Calculated properties

[r2SCAN] RbHoO₂ in R3̄m, No. 166: per cent change in a-axis length for a unit-cell volume change of 1 per cent = 0.29, percentage lattice strain Δc/c at 1% volume dilatation = 0.42
[r2SCAN+U] LaFeTeO₆ in P3̄1c, No. 163, temperature: 300 K: frequency below which phonons contribute 50% of κ_L = 63 cm^-1, frequency below which phonons contribute 90% of κ_L = 213 cm^-1
[r2SCAN+rVV10] Ga₅P₃Te₃ in Pmm2, No. 25: lattice vibrational free energy at 50 K = 35 meV/atom, lattice vibrational free energy at 100 K = 31 meV/atom, lattice vibrational free energy at 200 K = 11 meV/atom, lattice vibrational free energy at 298 K = -18 meV/atom, lattice vibrational free energy at 600 K = -150 meV/atom, lattice vibrational free energy at 1000 K = -384 meV/atom
[HSE06 with spin–orbit coupling] In₂Te₂Se in Cc, No. 9, electrons: thermoelectric power at 600 K and a carrier density of 1e+18 cm⁻³ = -362 μV K⁻¹, thermoelectric power at 600 K and a carrier density of 1e+19 cm⁻³ = -186 μV K⁻¹, thermoelectric power at 600 K and a carrier density of 1e+20 cm⁻³ = -122 μV K⁻¹
[r2SCAN with spin–orbit coupling] AsS2 in P21: thermoelectric power of the undoped crystal along its lowest-resistivity direction at 900 K = -438 μV K⁻¹, intrinsic thermopower along the second most conductive direction at 900 K = 66 μV K⁻¹, S (undoped, third-best conducting axis, 900 K) = -154 μV K⁻¹
[r2SCAN] ordered Ba₀.₅Sr₀.₅F₂ in I4₁/amd, No. 141: mean onsite force constant of the barium atoms = 129 N/m, mean onsite force constant of the strontium atoms = 116 N/m, mean onsite force constant of the fluorine atoms = 64 N/m
[r2SCAN] Rh₂O₃(II): optical permittivity ε_opt = 14.8, ionic part of the relative permittivity = 2.06, RI = 3.85, birefringence = 0.416, R (below E_g) = 0.345, electronic dipole polarizability = 9.95 Å³ per formula unit
[r2SCAN] Ca₅Ge₃O₁₁ in P1̄, No. 2, temperature: 600 K: median mean free path (MFP) of heat-conducting phonons = 4.6 nm, median group velocity v_g of the heat carriers = 3.0 km s⁻¹, median lifetime of the phonons responsible for heat conduction = 1.5 ps